Q: What does optB88-vdW//r2SCAN+rVV10 give for HfCl4 adsorbed on a full inhibitor layer of 1,3-dimethylimidazol-2-ylidene (bound by IMe → C5H7N2* + ½ H2; 3.4 per nm²) on clean tungsten (110) surface (1.48 nm² of surface per supercell) (remark: not checked against measurements)?
A: The molecular adsorption energy (negative if bound) is -0.72 eV.

Task: estimate the r2SCAN+rVV10 result for MoCl5 adsorbed on a full inhibitor layer of CF3COOH (bound by CF3COOH + OH* → C2O2F3* + H2O; 3.4 per nm²), less one molecule per cell, on amorphous SiO2 with 4.1 OH per nm² (1.45 nm² cell) (remark: not checked against measurements; one patch of a glass that a learned potential made; the slab has a lower form).
Answer: molecular adsorption energy (negative if bound) -0.73 eV

Task: estimate the rev-vdW-DF2//r2SCAN+rVV10 result for methoxo(methyl)bis(methylcyclopentadienyl)hafnium adsorbed on a full inhibitor layer of 3-hexyne (bound by hexyne → C6H9* + ½ H2; 3.2 per nm²) on clean ruthenium (0001) surface (1.57 nm² of surface per supercell) (remark: not checked against measurements).
Answer: molecular adsorption energy (negative if bound) -0.64 eV

Q: What does rev-vdW-DF2//r2SCAN+rVV10 give for bis(cyclopentadienyl)dimethylhafnium adsorbed on a full inhibitor layer of trimethoxy(propyl)silane (bound by Si(nPr)(OMe)3 + H* → SiC5H13O2* + CH4O; 2.5 per nm²), less one molecule per cell, on a-HfO2 with an OH site density of 6.7 sites/nm² (1.19 nm² of surface per supercell) (remark: not checked against measurements; one patch of a glass that a learned potential made)?
A: The molecular adsorption energy (negative if bound) is -0.91 eV.

Task: estimate the ωB97M-V//r2SCAN+rVV10 result for HfCl4 adsorbed on a full inhibitor layer of 1,2-ethanedithiol (bound by ethanedithiol + NH2* → C2H5S2* + NH3; 3.4 per nm²), less one molecule per cell, on a-Si3N4 with an areal density of 4.3 per nm² for NH2 and 4.3 per nm² for NH (1.16 nm² of surface per supercell) (remark: not checked against measurements; one patch of a glass that a learned potential made; the reference layer relaxed to a lower form; the slab has a lower form).
Answer: molecular adsorption energy (negative if bound) -1.48 eV

Task: estimate the r2SCAN+rVV10 result for bis(tert-butylimido)bis(dimethylamido)molybdenum adsorbed on a full inhibitor layer of butylphosphonic acid (bound by BuPO3H2 → PC4H10O3* + ½ H2; 5.9 per nm²) on clean molybdenum (110) surface (1.54 nm² of surface per supercell) (remark: not checked against measurements).
Answer: molecular adsorption energy (negative if bound) -0.62 eV

Q: What does r2SCAN+rVV10 give for MoOF4 adsorbed on a full inhibitor layer of acetylacetone (enol) (bound by Hacac + OH* → C5H7O2* + H2O; 3.6 per nm²), less one molecule per cell, on a-Al2O3 with an OH site density of 7.2 sites/nm² (1.11 nm² of surface per supercell) (remark: not checked against measurements; one patch of a glass that a learned potential made; the slab has a lower form)?
A: The molecular adsorption energy (negative if bound) is -1.29 eV.

Task: estimate the r2SCAN+rVV10 result for MoO2Br2 adsorbed on TiN(111) capped by 1 ML O in the next-layer N positions, with one in three O bearing H (0.93 nm² of surface per supercell) (remark: not checked against measurements; crowded by its periodic images; the adsorbed molecule is an ion).
Answer: molecular adsorption energy (negative if bound) -1.26 eV

Task: estimate the rev-vdW-DF2//r2SCAN+rVV10 result for bis(cyclopentadienyl)ruthenium adsorbed on a full inhibitor layer of butanethiol (bound by BuSH → C4H9S* + ½ H2; 6.1 per nm²), less one molecule per cell, on bare Cu(111) (1.48 nm² cell) (remark: not checked against measurements).
Answer: molecular adsorption energy (negative if bound) -0.12 eV